Simulation summary

gaseous Rh(chd), name: (1,3-cyclohexadiene)rhodium
functional: ωB97X-D3(BJ)
shortest distance from the central rhodium atom to a ligand carbon atom: 2.089 angstrom
longest Rh(center)–C(ligand) distance: 2.209 angstrom

bare Ir(111) slab, F atom (bonded to Ir of the surface; one of 2 alike) of reacted NF3 (split into FN (on Ir) and 2 × F (on Ir)), coverage 0.98 per nm²
functional: r2SCAN ΔSCF on r2SCAN+rVV10 geometries
remark: not checked against measurements; other products may be lower
F 1s binding energy plus the adsorbate-free surface's work function minus the 1s binding energy of F bonded to N in gaseous NF3: -7.49 eV
F 1s BE shift, initial-state part (adsorbate-free surface WF added, reference: F bonded to N in gas-phase NF3): -3.36 eV
electronic relaxation part of the work-function-corrected fluorine 1s XPS shift vs. F attached to N in NF3 vapour (Φ of the adsorbate-free surface added): -4.13 eV

Ge(111), H-capped at every top Ge atom, with I in place of 7.2 H per nm², reaction H(surface) + HI(g) → I(surface) + H2(g), 1.25 nm² cell
functional: RPBE//r2SCAN+rVV10
remark: r2SCAN+rVV10 missed its lab check on metals
mean differential reaction energy over the range from zero to this coverage: -0.38 eV
average reaction energy from 4.8 per nm² to this coverage: -0.02 eV

first intermediate in the aqueous cleavage of the Ge-Ge bond of Ge(GeH3)(OH)2-GeH3 (a cluster model of germanium) by HF with H3O⁺, 3 further explicit waters, etchant at 1 mol/L, its parts already together, associative path; at this point: adduct
functional: ωB97M-V/SMD//B3LYP-D4
Wiberg index of the scissile Ge–Ge bond to the leaving group: 0.93
IAO charge on the central Ge atom: 0.90 e
IAO atomic charge on the departing Ge atom: 0.32 e
Wiberg bond order (WBO) of the new germanium–fluorine bond: 0.57

InGaZnO4 in the amorphous state, Ga atom (bonded to 4 O; to 5 O without the defect; 3.55 Å from the defect) at an O vacancy holding one H (charge -1; as H on metal; the missing O was bonded to 2 Ga and 1 Zn; nearest metals Zn at 1.6 Å, Ga at 1.8 Å, Ga at 1.9 Å, Zn at 3.2 Å and In at 3.3 Å)
functional: LAK on r2SCAN geometries
remark: such values missed their lab check; a learned potential made the glass; it may ionize in a larger cell; metals trap two of the electrons, and in HSE06 such forms are almost never as stable as charge +1
C_Q(⁷¹Ga): 24.6 MHz

otherwise H-passivated Si(001)-2×1 surface, reaction SiCl4(g) → SiCl3* + Cl* (dissociative adsorption) at the two atoms of one dimer (bare Si and bare Si), 2.36 nm² cell
functional: transition-state theory on rev-vdW-DF2//r2SCAN+rVV10
remark: r2SCAN+rVV10 missed its lab check on barriers
decadic logarithm of the rate per available site in 1/s, from the gas phase over the barrier, at 1 Torr and 400 °C: 1.5
decadic logarithm of the rate per available site in 1/s, from the gas phase over the barrier, at 1 Torr and 600 °C: 1.6
decadic logarithm of the rate per available site in 1/s, from the gas phase over the barrier, at 1 Torr and 800 °C: 1.7
decadic logarithm of the rate per available site in 1/s, from the gas phase over the barrier, at 1 Torr and 1000 °C: 1.8
log k (base 10, s⁻¹) referenced to the adsorbed state, T = 400 °C: 9.7
log k (base 10, s⁻¹) referenced to the adsorbed state, T = 600 °C: 10.2

gaseous HfEt(NMe2), name: (dimethylamido)(ethyl)hafnium
functional: PBE0-D3(BJ)//ωB97X-D3(BJ)
remark: not checked against measurements; more diffuse functions might bind the anion more
first VDE of the corresponding monoanion: 0.29 eV

gaseous AlH2(OH2), name: aquadihydridoaluminium
functional: binary-encounter-Bethe (BEB) theory on Hartree-Fock orbitals with an ωB97M-V threshold
remark: not checked against measurements
total electron ionization (EI) cross-section maximum: 7.07 Å²
electron kinetic energy at the ionisation cross-section peak (E_peak): 56 eV

In-doped wurtzite GaN with In on 33.3% of cation sites, (0001) film at 0% biaxial strain, one quasi-random Ga32In16N48 cell, uniform polarization reversal through the layered hexagonal structure
functional: r2SCAN+rVV10
V‡ per cation site: 24.77 Å3
saddle-point c/a ratio: 1.599
calculated bandgap (at the transition state): 1.60 eV

Be/Si co-substituted wurtzite AlN with cation-site fractions of 12.5% Be and 12.5% Si, stress-free, one quasi-random Al36Be6Si6N48 cell, single domain
functional: HSE06
remark: not checked against measurements
e33 piezoelectric coefficient: 1.28 C/m2
e31 piezoelectric coefficient: -0.51 C/m2
e15 piezoelectric coefficient: -0.26 C/m2
piezoelectric stress constant e31,f of a clamped thin film: -0.88 C/m2

polar o-HfO2 with 6.25% of the cations replaced by In and 1.56% of the O sites left vacant as compensation, (111) film at +2% biaxial strain, one quasi-random Hf30In2O63 cell, single domain, axis 1 the long one and 3 along the polarization as counted from fluorite
functional: LDA
remark: not checked against measurements
e33 piezoelectric coefficient: -1.24 C/m2
e31 piezoelectric coefficient: -1.71 C/m2
e32 piezoelectric coefficient: -1.33 C/m2
e15 piezoelectric coefficient: -0.21 C/m2
e24 piezoelectric coefficient: 0.65 C/m2

cubic NiSi2 in Fm-3m, Si lattice sites left vacant at random, 12.1 per 100 lattice sites, or 18% of the Si sites
functional: r2SCAN on PBEsol geometries
remark: not fully relaxed
estimated relative weight of Ni states in the Fermi-level PDOS: 73 %
estimated relative weight of Si states in the Fermi-level PDOS: 27 %

Ru(0001)-p(2×2)-O (θ = 1/4, hcp sites), In atom (bonded to 3 C, and to 3 Ru of the surface) of intact adsorbed InMe3, coverage 0.99 per nm²
functional: PBEsol ΔSCF on r2SCAN+rVV10 geometries
remark: not checked against measurements; at best metastable, as a reacted form is lower
core-level In 3d5/2 binding-energy shift (relative to In bonded to 3 C in gaseous InMe3, after adding the adsorbate-free surface's work function): -2.15 eV

tetragonal IrO2 in P4_2/mnm
functional: r2SCAN + Boltzmann transport with electron-phonon scattering
remark: this method missed its lab check
ρ_ph along the a axis at 295 K: 7.18 μΩ cm
phonon-limited electrical resistivity along c at 295 K: 11.9 μΩ cm
295 K lattice-scattering resistivity ρ_ph (harmonic mean over the three principal axes): 8.27 μΩ cm
phonon-limited electron mean free path at 295 K, calculated as ρλ divided by the phonon-limited resistivity: 14.3 nm

planar-constrained hexagonal h-AlN with 16.7% of the cations replaced by Sc, clamped to the wurtzite phase's (0001) plane at -3% biaxial strain, one quasi-random Al40Sc8N48 cell
functional: r2SCAN+rVV10
remark: not checked against measurements
energy relative to the wz film: 587.2 meV per formula unit

amorphous In-Ga-Zn oxide (In:Ga:Zn = 2:2:1), Ga atom (bonded to 4 O at 1.80 to 1.86 Å) (the lower in coupling of 2 such), defect-free, quenched sample 2
functional: HSE06 on r2SCAN geometries
remark: such values missed their lab check; a learned potential made the glass; the sign means little, as η is near 1
C_Q(⁷¹Ga): -14.5 MHz

layer of surface-bound O atoms on (021)-oriented ZrSi2 with silicon termination (unit cell with c < a < b), 0.92 nm² cell
functional: RPBE//rev-vdW-DF2
remark: not checked against measurements; the surface itself rearranges; lies above a mixture of thinner and denser layers in rev-vdW-DF2
ΔE_f per adsorbate at 6.6 nm^-2 vs. O2(g), mean: -3.24 eV
ΔE_f per adsorbate at 8.7 nm^-2 vs. O2(g), mean: -3.21 eV
ΔE_f per adsorbate at 10.9 nm^-2 vs. O2(g), mean: -3.27 eV
ΔE_f per adsorbate at 13.1 nm^-2 vs. O2(g), mean: -3.27 eV

interstitial H in amorphous In-Zn-O with an In/Zn atomic ratio of 5/1, mean over samples
functional: HSE06 (relaxed in HSE06)
remark: a learned potential made the glass; the activation energy is too high, to judge by measurements
E_m (long-range, from the deepest site), q = +1: 1.29 eV

dissociation of adsorbed NH2NH into adsorbed NH2N and H on Rh(111)
functional: r2SCAN+rVV10//rev-vdW-DF2
remark: the same calculation in rev-vdW-DF2 missed its lab check; the slab's lower magnetic state isn't used
forward activation barrier from the adsorbed reactant: 1.29 eV

bare TiN(100) versus amorphous SiO2 with 4.1 OH per nm², initial uptake of bis(cyclopentadienyl)dihydridomolybdenum after the inhibitor aniline (100 Pa; a layer with a one-molecule gap in each cell wherever it stays), precursor at 10 Pa
functional: transition-state theory on rev-vdW-DF2//r2SCAN+rVV10 (no better than guessing on published processes)
remark: this method missed its lab check on sticking probabilities; first steps on ideal surfaces, not a film's selectivity; one patch of a glass that a learned potential made; the limits are for a further step that takes 1 s or no time; the slab has a lower form; this approach missed its lab check on selectivity; uptake on SiO2 may be too high; uptake on TiN(100) is rough
lower bound on log₁₀(r_TiN(100)/r_SiO2) at 150 °C: -38.9
lower bound on log₁₀(r_TiN(100)/r_SiO2) at 250 °C: -31.5
log10 of the TiN(100)/SiO2 uptake rate ratio, upper limit, at 150 °C: -35.9
log10 of the TiN(100)/SiO2 uptake rate ratio, upper limit, at 250 °C: -29.1

gaseous Zr(NMe2)2(OH), name: bis(dimethylamido)(hydroxo)zirconium
functional: ωB97M-V//ωB97X-D3(BJ)
cation relaxation energy (E_relaxed − E_neutral geometry): -0.17 eV
energy change of the anion on relaxation from the neutral geometry: -0.08 eV

gas-phase dissociative electron attachment e⁻ + SiBr(NMe2)2 → SiBr(NMe2) + NMe2⁻
functional: B2GP-PLYP-D3(BJ)//ωB97X-D3(BJ)
remark: not checked against measurements
0 K thermochemical limit for the reaction: 1.53 eV

interstitial Zn in p-OSG (SiCOH), CH3/Si = 2/3, charge 0, mean over cells' lowest sites
functional: r2SCAN
remark: not checked against measurements; the glass is a bond-switching model
solution energy with bulk zinc as the reference state: 1.39 eV
solution energy referenced to the isolated Zn atom: -0.09 eV

a-InGaZnO (In:Ga:Zn = 1:1:2), Zn atom (bonded to 6 O; to 5 O without the defect; 2.66 Å from the defect) at interstitial H (charge +1; as a hydroxyl; nearest metals In at 2.5 Å, In at 2.6 Å, Zn at 2.7 Å, In at 2.8 Å and Zn at 2.8 Å)
functional: r2SCAN
remark: such values missed their lab check; a learned potential made the glass
nuclear quadrupole coupling constant C_Q of ⁶⁷Zn: 22.5 MHz
EFG asymmetry parameter η: 0.34

two-atom system of uncharged Kr and Tl in free space, lowest electronic state found, head-on collision, by centre-of-mass energy
functional: scalar-relativistic CCSD(T)
remark: not checked against measurements; lacks spin-orbit coupling, which matters here
minimum interatomic separation R_min in a collision at 1 eV: 2.573 angstrom
minimum interatomic separation R_min in a collision at 3 eV: 2.249 angstrom
minimum interatomic separation R_min in a collision at 10 eV: 1.883 angstrom
minimum interatomic separation R_min in a collision at 30 eV: 1.560 angstrom
minimum interatomic separation R_min in a collision at 100 eV: 1.232 angstrom

one Al atom adsorbed on a freestanding 1H-MoS2 monolayer bearing one upper-surface V_S, at 6% biaxial tension, where it lands from above
functional: r2SCAN+rVV10
remark: this method missed its lab check
signed height from the midplane of the layer, positive above: 1.15 angstrom

2H-MoTe2 (P63/mmc) substitutionally doped with niobium to 4.1×10²⁰ cm⁻³ (3.12% of the molybdenum sites), bulk layered crystal, periodic array of neutral dopants, at the undoped r2SCAN+rVV10 lattice, no spin-orbit coupling
functional: r2SCAN on r2SCAN+rVV10 geometries
remark: not checked against measurements; the sampled k-points may miss some valleys
Fermi energy below the valence band edge for jellium doping of the pure host to the same hole density: 0.120 eV

PH3 adsorbate on the clean (110) face of rutile-structured SnO2, coverage 0.78 per nm², intact
functional: r2SCAN+rVV10
remark: electrons probably enter the slab's conduction band, so it's sensitive to the cell and method; a lower structure may have been missed
q_ads (Bader, net): 1.58 e
adsorbate-induced shift of the vacuum level: -2.09 eV

hydrogenated amorphous silicon carbonitride (SiCN:H) with 39% H (modelled as Si36N22C28H54), reaction Si-H + HF → Si-F + H2 of one molecule with one Si-H bond, at one 1.5 Å bond picked for a low transition state, with the attacked Si bonded to 1 H, 2 N and 1 C, and the leaving H to 1 Si
functional: rev-vdW-DF2 on r2SCAN+rVV10 geometries
remark: not checked against measurements; the glass is a bond-switching model
reactant complex energy with respect to the isolated molecule and the empty glass: -0.32 eV

amorphous TiO2 with 4.1 OH per nm², MoF6 adsorbed, 1.46 nm² cell
functional: transition-state theory on r2SCAN+rVV10
remark: not checked against measurements; one patch of a glass that a learned potential made
Arrhenius activation energy of molecular desorption at 250 °C: 0.93 eV
log10 of the prefactor of molecular desorption in s⁻¹ at 250 °C: 18.2
common logarithm of k_des in s⁻¹ for the molecularly adsorbed species leaving intact at 150 °C: 7.1
common logarithm of k_des in s⁻¹ for the molecularly adsorbed species leaving intact at 250 °C: 9.2
common logarithm of k_des in s⁻¹ for the molecularly adsorbed species leaving intact at 350 °C: 10.7
common logarithm of k_des in s⁻¹ for the molecularly adsorbed species leaving intact at 450 °C: 11.7

N-incorporated SiO2 on Si(110), N dangling bond (backed by two Si) (charge +1; 0.2 Å into the Si from the interface; nearest its centre are N at 0.0 Å, Si at 1.7 Å and Si at 1.7 Å) in a stack
functional: PBEsol on HSE06 geometries
remark: atoms' shifts narrowly missed their lab check; one small model of the interface; the defect has rebonded away from its first site
defect-induced N 1s core-level binding-energy shift without final-state effects, for an individual atom 0.0 Å from the defect centre: 1.30 eV
initial-state ΔBE(Si 2p) due to the defect (single atom, lower ΔBE of 2 site types 1.7 Å from defect center): 0.77 eV
defect-induced ΔE_B(Si 2p) (initial state, one atom 1.7 Å from the defect center, higher of 2 distinct values there): 1.38 eV
defect-induced Si 2p core-level binding-energy shift without final-state effects, for an individual atom 1.8 Å from the defect centre: 1.11 eV
defect-induced N 1s core-level binding-energy shift without final-state effects, for an individual atom 2.7 Å from the defect centre: 0.39 eV
defect-induced O 1s XPS binding energy shift in the initial-state approximation, averaged over the 2 atoms forming the lower-valued of 2 sets located 2.8 Å from the center of the defect: 0.51 eV

free-standing (001) slab of polar orthorhombic (Pca21) ZrO2 with 6 cation layers, polar axis c, 1×2 cell, with 2 × (OH⁻ added on the positive face and H⁺ added on the negative face), doped with 1 Si for Zr per 53 Å² cell, dopants in the outermost cation layer at the polarization's positive face
functional: r2SCAN+rVV10
remark: not checked against measurements; sensitive to the arrangement of H; the k-mesh can miss a band edge
ionization potential E_vac − E_VBM at the positively polarized surface: 6.75 eV
ionization energy of the negative polar surface: 5.88 eV
electron affinity χ of the positively poled surface: 2.56 eV
χ (P⁻ surface): 1.69 eV
calculated bandgap (counting any surface states): 4.19 eV